First-principles data

crystal; space group; system; theory; remark; result
BaCeI4; C2/c; Sr substituting for Ba, 1 in 4; PBEsol; -; "a 10.16 Å; b lattice parameter 14.80 Å; c 7.304 Å; average distance from the dopant site to its 8 nearest neighbors 3.427 Å; per-atom volume change ΔV/V0 -1.248 %"
(100) Ca2Au2Al surface; C2/c, monoclinic; 9.8 Å thick film; PBEsol; -; DOS near EF (about ±0.2 eV) 0.527 states/eV per atom
SrSc4Zn5; P4/mmm, tetragonal; -; PBEsol; -; "DOS near EF (about ±0.2 eV) 0.829 states/eV per atom; shear modulus (VRH average) 39.83 GPa; isotropic Young's modulus in the Voigt–Reuss–Hill (VRH) scheme 99.95 GPa; elastic stiffness constant C11 97.72 GPa; elastic stiffness constant C12 51.91 GPa; elastic stiffness constant C13 51.57 GPa"
Au6AgIn3; P21/m, monoclinic; -; HSE06; -; DOS near EF (about ±0.4 eV) 0.267 states/eV per atom
MgZrO3; R-3; (11-20) surface, 10.7 Å film; HSE06; -; E_vac − E_CBM 2.30 eV
ZrSi2; C2/c, monoclinic; In incorporated on the Zr sublattice (InZr), site fraction 1/10; OFR2; doubtful: it includes the strain energy of another functional's geometry; ΔE_sub 4.91 eV
K8NaLi3P4; Imm2, orthorhombic; -; r²SCAN; -; volume per atom 28.1 Å³ per atom
Y2Au3Ga4Al; C222, orthorhombic; Hf incorporated on the Y sublattice (HfY), site fraction 1/6; PBEsol; -; ΔE_sub 1.74 eV
Hf2Ir; I4/mmm; (001) surface, 10.4 Å film; PBEsol; -; work function φ 4.27 eV
Sr2Pd2Ga; -; thin film exposing the (100) face, ~10 Å thick, indexed on the ordered crystal's axes, outermost Sr replaced by Ba; PBEsol; -; work function φ 2.25 eV
Cs2Br2Cl3F; P3m1, trigonal; -; SevenNet-l3i5+D3(BJ) (machine-learned potential); doubtful: it relaxed to a cell whose proportions differ from the given one's by over 8%; highest Γ-point phonon frequency of the simulation cell 335.5 1/cm
YSc6InN8; C2/m; neutral N vacancy (next to 5 Sc and 1 Y), 32-atom cell, from the pure elements; PBEsol; -; E_form 3.61 eV
(110) MgHfNiZn surface; F-43m, cubic; 6.7 Å thick film; vdW-DF-cx; doubtful: it includes the strain energy of another functional's geometry; surface energy 1.97 J m-2
HfMoSi; P31m, trigonal; -; MS-PBEl; -; DOS near EF (about ±0.4 eV) 0.845 states/eV per atom
HfZrGe2O8; Pm, monoclinic; neutral vacancy on the O sublattice (VO) (site 1 of 8), 24-atom simulation cell, with respect to the elemental phases; PBEsol; -; E_form 4.58 eV
Fe11Si; Cmmm, orthorhombic; -; MACE-MPA-0 (machine-learned potential); -; heat of formation -0.09 eV/atom
YScAgCu; F-43m, cubic; -; r²SCAN; doubtful; average electron speed at the Fermi level 4.518 10⁵ m/s
MoPt2Ge3; Pmc21, orthorhombic; -; HSE06; doubtful: it includes the strain energy of another functional's geometry; heat of formation -0.49 eV/atom
SnGe4Se2Te3; R3m, rhombohedral; -; MACE-MPA-0 (machine-learned potential); -; minimum optical phonon frequency ω_min at the Γ point (imaginary modes negative) 28.86 1/cm
(100) HfPd2Cu surface; I4/mmm, tetragonal; 7.9 Å thick film; r²SCAN; -; work function φ 4.28 eV
Pd6AgBi; P4/mmm, tetragonal; -; HSE06; -; DOS near EF (about ±0.4 eV) 0.493 states/eV per atom
La2RuCo3; P63/mmc; -; PET-OMat-S (machine-learned potential); -; B0 91 GPa
(001) SnHgS2 surface; P-1, triclinic; 9.2 Å thick film; PBEsol; -; E_vac − E_VBM 5.91 eV
Ta2AgPd3Cu2; I4/mmm, tetragonal; -; PBEsol; -; volume per atom 14.6 Å³ per atom
Ba4SiGe; R-3m; neutral Ba vacancy (next to 1 Ge and 3 Si), 24-atom cell; r²SCAN; doubtful: the moment doesn't fit the electron count, so bands are partly filled on this k-mesh; "total spin moment per cell 0.662 μ_B; maximum site-projected spin moment 0.072 μ_B"
In2Al5P4As3; R3m, rhombohedral; neutral vacancy on the As sublattice (VAs) (site 3 of 3), cell size N_atoms = 42; PBEsol; doubtful: the moment doesn't fit the electron count, so bands are partly filled on this k-mesh; "total spin moment per cell 0.845 μ_B; maximum site-projected spin moment 0.066 μ_B"
Sn4Se3SC4N4F4; Pm; -; r2SCAN+rVV10; -; "mass density 3.810 g/cm3; average nearest-neighbor distance 1.708 Å; a 7.682 Å; b lattice parameter 4.302 Å; c 12.18 Å; interaxial angle β in the conventional cell 90.22 °"
HgP2; Cm; -; HSE06; doubtful: it includes the strain energy of another functional's geometry; heat of formation 0.03 eV/atom
Pd12Sn3Bi; P4/mmm, tetragonal; neutral antisite Sn on the Pd sublattice (SnPd) (site 4 of 5), 32-atom simulation cell, with respect to the elemental phases; PET-OMat-S (machine-learned potential); -; E_form 0.78 eV
RaMnTeO6; P312, trigonal; neutral Ra self-interstitial (Ra_i), 27-atom simulation cell, with respect to the elemental phases; HSE06; doubtful: it includes the strain energy of another functional's geometry; E_form 1.43 eV
purple plague (AuAl2); Fm-3m, cubic; (311) facet, 12.7 Å thick film; PBEsol; -; surface energy 1.64 J m-2
Co2AuSi4; R-3m, rhombohedral; Ag incorporated on the Au sublattice (AgAu), site fraction 1/4; r²SCAN; -; ΔE_sub 0.53 eV